First-principles data

Ca3Al4Sn2 (P-62m); MACE-MPA-0 (machine-learned potential) (remark: without LO-TO splitting); highest optical phonon frequency at Γ 225 cm⁻¹
marcasite-type NiSe2; DFT-PBEsol (remark: without LO-TO splitting); highest optical phonon frequency at Γ 223 cm⁻¹